DFT results

crystal  space group  case  method  result
Ga2NdSb  #123  -  SevenNet-l3i5 (machine-learned potential)  E_form -0.54 eV atom⁻¹
Y4CdPdAg2  P4/nmm  2 + 2 superlattice  SCAN  DOS near EF (about ±0.4 eV) 0.615 states/eV per atom